Computed values

1. trigonal Ba6N3HI2 (P-3m1): G0W0 with spin-orbit coupling theoretical bandgap 2.07 eV